* Ni2Sc2O7 in Fd-3m, No. 227, at a temperature of 600 K: r²SCAN+U frequency below which phonons contribute 50% of κ_L 87 1/cm, frequency below which phonons contribute 90% of κ_L 340 1/cm